Within RPBE//rev-vdW-DF2, HI adsorbed on ethylbenzene-precovered Ru(0001) (1.3 PhEt/nm²) (1.59 nm² cell, PhEt: ethylbenzene) (remark: the same calculation in rev-vdW-DF2 missed its lab check on clean surfaces) is found to have a binding energy to the surface (negative if bound) of -0.01 eV.
Within r2SCAN+rVV10//rev-vdW-DF2, AlH2(EtCp) adsorbed on Al-terminated Ni2Al3(10-11) (remark: the same calculation in rev-vdW-DF2 missed its lab check; an adsorbate's ring lies on the surface, and has nearly left its metal) is found to have a binding energy to the surface (negative if bound) of -2.73 eV and a ΔEf (vs. Al(s), CH₄(g), H₂(g)) of 6.00 eV.
Hf(NMe2)4 adsorbed on bare amorphous HfO2 (molecular adsorbate, areal density 0.84 nm⁻²) was studied in ωB97M-V//r2SCAN+rVV10 (remark: not checked against measurements; one small patch, and a learned potential made the glass), where its ΔE_ads (negative means binding) equals -4.14 eV.
Within ωB97M-V//r2SCAN+rVV10, SiHMe3 adsorbed on hydroxylated wurtzite ZnO(10-10), with 3.0 terminal OH, 3.0 bridging OH and 3.0 H2O per nm² (molecular adsorbate, areal density 0.75 nm⁻²) (remark: not checked against measurements) is found to have a ΔE_ads (negative means binding) of -0.53 eV.